Calculations on MoHfTaC3 (Imm2, #44) with PBEsol (remark: without LO-TO splitting) yield a highest-frequency Γ mode without LO–TO splitting of 666 cm-1.
With r2SCAN, we obtain for BaO3 (Aea2) (at 7.5 GPa) a unit-cell parameter a of 5.503 Å, a length of lattice vector b of 7.220 Å, a lattice constant c of 6.033 Å, a crystal density of 5.135 g/cm³, a mean nearest-neighbour distance of 1.733 Å and a shortest Ba–neighbor distance in the first coordination shell of 2.627 Å.